Simulation summary

Crystal, System, Functional, Remark, Energy to desorb the etch product [eV]
(100) surface of AgCl, "reaction Ag(OCH3)* → Ag vacancy + Ag(OCH3)(g) at a top Ag atom (originally bonded to 4 Cl), 1.81 nm² cell", rev-vdW-DF2//r²SCAN+rVV10, "not checked against measurements; the whole slab distorted, so it may not be the real surface", 2.64